When the (10-11) surface of La6Al7 (R-3m) (14.9 Å film) is calculated with r2SCAN, the mean NN distance is 3.010 Å, the geometric slab thickness excluding atomic radii is 14.39 Å and the shortest nearest-neighbor distance is 2.790 Å.

When the point defect $\mathrm{Mn_{Cr}}$ in Cr$_{4}$HfW (F-43m, No. 216) (1 out of 16) is calculated with BLYP, the density of states within about 0.4 eV of the Fermi energy is 1.165 states/eV per atom.

We ran PBEsol on the point defect $\mathrm{Se_{Br}}$ in Br$_{6}$HfTi (P-31m, No. 162) (Se doping level: 16.7%) and found that its density of states within about 0.4 eV of the Fermi energy is 0.268 states/eV per atom, its net spin magnetisation per cell is 0.000 Bohr magnetons and its max. atomic spin moment m$_{s}$ is 0.000 Bohr magnetons.

We ran r2SCAN on the (010) surface of Au$_{2}$Bi$_{2}$Ge (P-1, No. 2) (12.0 Å slab) and found that its surface energy is 0.47 J/m2.

When KVS2O8 (R-3) is calculated with HSE06, the computed energy gap between occupied and unoccupied states is 3.350 eV and the max. atomic spin moment m$_{s}$ is 1.684 Bohr magnetons.

When the (110) surface of Au$_{3}$Cu$_{2}$Ge (P4/mmm, No. 123) (6.6 Å slab) is calculated with PBEsol, the electron work function is 4.98 eV.

We ran PBEsol on the (100) surface of F$_{8}$Ni$_{2}$SrZn (Cmmm, No. 65) (10.2 Å slab) and found that its max. atomic spin moment m$_{s}$ is 1.674 Bohr magnetons.

When the point defect $\mathrm{Sb_{Sn}}$ in NbSnTiZn (Pmmm, No. 47) (1 out of 8) is calculated with HSE06, the density of states within about 0.4 eV of the Fermi energy is 0.367 states/eV per atom.